Simulation summary

| formula | case | functional | remark | initial-state O 1s core-level binding energy shift relative to the O average in the defect-free film [eV] | initial-state contribution to the O 1s binding energy shift, referenced to the same atom with no defect present [eV] |
|---|---|---|---|---|---|
| amorphous In-Ga-Zn oxide (In:Ga:Zn = 1:3:2) | O atom (bonded to 2 Ga and 1 Zn; 3.94 Å from the defect) at interstitial H (charge +1; as a hydroxyl; nearest metals Ga at 2.3 Å, Zn at 2.4 Å, Ga at 3.3 Å, Zn at 3.3 Å and Zn at 3.4 Å) | r2SCAN | not checked against measurements; a learned potential made the glass; without the cell's charged background, about 0.2 eV higher per unit of positive charge; with the core hole its sign may differ | 0.42 | 0.24 |